amorphous In-Zn oxide (In:Zn = 1:1), In atom (neighbours O at 2.06, 2.08, 2.15, 2.31 and 2.35 Å; nearest metal Zn at 2.94 Å; 5.23 Å from the defect) at an O vacancy (charge +1; the missing O was bonded to 2 In and 3 Zn; nearest metals Zn at 1.9 Å, In at 2.2 Å, Zn at 2.4 Å, Zn at 2.6 Å and In at 2.6 Å)
functional: HSE06 on r2SCAN geometries
remark: not checked against measurements; a learned potential made the glass; it may ionize in a larger cell; this method's Ga and In couplings were 30 to 70% too small in two measured radicals; the isotropic part lacks core polarization; this form is never the stable one in HSE06
isotropic ¹¹⁵In hyperfine coupling: 71.4 MHz
principal ¹¹⁵In hyperfine value (smallest in size): 70.3 MHz
principal ¹¹⁵In hyperfine value (middle in size): 70.7 MHz
principal ¹¹⁵In hyperfine value (largest in size): 73.3 MHz

amorphous 1:3:2 indium-gallium-zinc oxide, Ga atom (neighbours O at 1.81, 1.84, 1.85 and 1.90 Å; nearest metal Ga at 2.81 Å; 4.28 Å from the defect) at interstitial H (charge 0; as H on metal; nearest metals Zn at 1.7 Å, Ga at 2.8 Å, Ga at 2.8 Å, Zn at 3.0 Å and Zn at 3.1 Å)
functional: LAK on r2SCAN geometries
remark: a learned potential made the glass; the structure isn't a minimum in HSE06; this form is never the stable one in HSE06
net s spin on the atom (in its PAW sphere): 0.002 electrons
net p spin on the atom (in its PAW sphere): 0.003 electrons
net d spin on the atom (in its PAW sphere): 0.001 electrons

a-Si3N4 surface bearing 4.3 NH2 groups and 4.3 NH groups per nm², full inhibitor layer of isopropanol (bound by iPrOH → C3H7O* + H*, opening a bond of the surface), 1.16 nm² supercell, coverage of 1.7 molecules/nm²
functional: ωB97M-V//r2SCAN+rVV10
remark: r2SCAN+rVV10 missed its lab check on layers' densities and losses; one more molecule would fit; one patch of a glass that a learned potential made; sensitive to the site; the slab has a lower form; this layer may not form
mean reaction energy per molecule: -1.74 eV
reaction energy of putting back the most weakly held molecule: -1.61 eV

hexagonal SiC (space group P63mc, hexagonal), Ti_Si substitutional defect at a (0001) double Shockley SF (DSSF) with (6,2) stacking, 4H polytype, Zhdanov stacking sequence running towards the silicon face, in the 0 charge state
functional: r2SCAN (VASP)
Bader charge of Ti (on the site nearest the fault plane): 1.8 e
shortest Ti-C distance (on the site nearest the fault plane): 1.998 Å
displacement of Ti off its site (on the site nearest the fault plane): 0.00 Å
Bader charge of Ti (far from the fault): 1.8 e
shortest Ti-C distance (far from the fault): 2.001 Å
displacement of Ti off its site (far from the fault): 0.05 Å

12.5 cat.% Y + 6.25 cat.% Ge co-doped tetragonal HfO2 (P42/nmc) with compensating O vacancies on 3.12% of O sites, σ = 0, single SQS configuration, Hf26Y4Ge2O62
functional: DFT-LDA
remark: not checked against measurements; the tetragonal cell is distorted, and is tetragonal only on average
shortest edge of the pseudocubic cell: 5.031 Å
middle edge of the pseudocubic cell: 5.058 Å
longest edge of the pseudocubic cell: 5.073 Å

clean amorphous InGaZnO4, surface O atom (bonded to Ga, and to Ta of the adsorbate; 0.2 Å below the adsorbate-free surface's top heavy atom) beside intact adsorbed TaCl5, adsorbed at a surface density of 0.86 × 10¹⁴ per cm²
functional: r2SCAN+rVV10
remark: one small patch, and a learned potential made the glass; partly dissociated, with a bond stretched by over 18%; a bond of the surface opens
bond length O-Ga: 1.82 Å
bond length O-Ta (to the adsorbate): 1.83 Å

methylated a-SiO2 representing SiOCH, with surface densities of 2.8 nm⁻² for Si-CH3 and 1.4 nm⁻² for OH, reaction C4H12NSi* + H2O → C4H13NOSi + H* at a full inhibitor layer of bis(dimethylamino)dimethylsilane (bound by SiMe2(NMe2)2 + H* → SiC4H12N* + C2H7N; 0.7 per nm²), supercell area of 1.45 nm²
functional: rev-vdW-DF2//r2SCAN+rVV10
remark: r2SCAN+rVV10 missed its lab check on layers' densities and losses; one patch of a glass that a learned potential made; the slab may have a lower form
activation barrier (from the adsorbed state): 1.49 eV
transition-state energy (relative to the separated reactants): 1.21 eV
reaction energy (from the separated reactants to the adsorbed products): -0.23 eV
reaction energy (from the separated reactants to the separated products): 0.58 eV
desorption energy of the gaseous product: 0.81 eV

a-Ga2O3, Ga atom (bonded to 5 O; 2.67 Å from the defect) at interstitial H (charge -1; as a hydroxyl; nearest metals Ga at 2.5 Å, Ga at 2.6 Å, Ga at 2.6 Å, Ga at 2.7 Å and Ga at 3.0 Å)
functional: LAK on r2SCAN geometries
remark: such values missed their lab check; a learned potential made the glass; metals trap two of the electrons, and in HSE06 such forms are almost never as stable as charge +1
quadrupole coupling C_Q of ⁷¹Ga: -15.5 MHz

cubic Ta (space group Im-3m, cubic), unsupported 1.4-nm-thick nanosheet with (110) faces, made, at 300 K, for charge transport in the [001] direction in a slab of 6 atomic planes
functional: RPBE on rescaled r2SCAN geometries
remark: not checked against measurements
ballistic conductance per width (Fermi level shifted by -0.2 eV): 30.3 G₀/nm
ballistic conductance per width (Fermi level shifted by -0.1 eV): 29.5 G₀/nm
ballistic conductance per width (Fermi level shifted by +0.1 eV): 29.3 G₀/nm
ballistic conductance per width (Fermi level shifted by +0.2 eV): 27.0 G₀/nm

gaseous CuCp, name: (cyclopentadienyl)copper
functional: CCSD(T)//ωB97X-D3(BJ)
remark: not checked against measurements; a structure keeps a stray imaginary mode
adiabatic electron affinity: 0.78 eV
anion vertical detachment energy: 1.19 eV

amorphous Al2O3 with 7.2 OH per 100 Å² of surface, MoO2Cl2 adsorbed on a full inhibitor layer of CF3COOH (bound by CF3COOH + OH* → C2O2F3* + H2O; 3.6 per nm²), less one molecule per cell,, A = 1.11 nm², P = 10 Pa
functional: transition-state theory on optB88-vdW//r2SCAN+rVV10
remark: not checked against measurements; one patch of a glass that a learned potential made; the slab has a lower form; with estimated vibrations
log10 of the equilibrium fractional coverage by the intact molecule, ignoring reactions (400 °C): -5.8

bare Mo(110), C atom (bonded to 3 H and N; one of 2 alike) of intact adsorbed 1,3-dimethylimidazol-2-ylidene, coverage 0.89 per nm²
functional: RPBE ΔSCF on r2SCAN+rVV10 geometries
remark: its lab check passed, but had no case like this
core-level C 1s binding energy (from the Fermi level, calibrated to one measured line): 286.06 eV